DFT results

Q: What does optB88-vdW give for Hg8 Pd1 V3 (P4/mmm)?
A: The spin polarisation of the electronic states near the Fermi level is 34.70 % and the maximum spin magnetic moment on a single atom is 3.030 μB.